| Compound | Space group | Case | Theory | Remark | E_surf [J m-2] | measured |
|---|---|---|---|---|---|---|
| orthorhombic In3P2As (100) | #44 | film thickness 6.3 Å | PBEsol | - | 0.68 | - |
| rhombohedral RuNi (10-10) | #166 | film thickness 6.0 Å | PBE | doubtful: it includes the strain energy of another functional's geometry | 2.47 | - |
| AlSc2N3 | I4/mmm | (001) surface, 13.1 Å film | r²SCAN | - | 1.08 | - |
| tetragonal ZrCd2 (110) | #139 | film thickness 6.6 Å | PET-OMat-S (machine-learned potential) | - | 1.07 | - |
| tetragonal ZrO2 (100) | - | film thickness 7.2 Å | PBE | doubtful: it includes the strain energy of another functional's geometry | 0.98 | ZrO2 (tetragonal, P42/nmc): mean surface energy = 0.9 J/m² (powder, nanostructure, surface enthalpy, nanocrystalline, area from XRD crystallite size, oxide melt solution calorimetry) |
| cubic H4NBr (110) | #215 | film thickness 5.6 Å | PBE+D3 | - | 0.30 | - |
| trigonal Al2GaB3N3P3 (10-10) | #157 | film thickness 14.3 Å | CHGNet 0.3.0 (machine-learned potential) | - | 0.52 | - |
| rhombohedral ZrNbC2 (11-20) | #166 | film thickness 6.4 Å | PBEsol | - | 3.41 | - |
| cubic V4GaS8 (001) | - | film thickness 14.6 Å | SevenNet-l3i5 (machine-learned potential) | - | 0.28 | - |
| AgCuS | Cmcm | (010) surface, 13.4 Å film | r²SCAN | - | 0.44 | - |
| rhombohedral Bi (0001) | - | film thickness 7.8 Å | PBEsol | - | 0.27 | Bi (phase not stated): mean surface energy = 0.55 J/m² (523 K, approximate value) |
| monoclinic Sb2STe2 (010) | #12 | film thickness 6.2 Å | PET-OMat-S (machine-learned potential) | doubtful: the cells may differ in a second way, such as a distortion that only some of them made, so their differences needn't come from the stated change | 0.29 | - |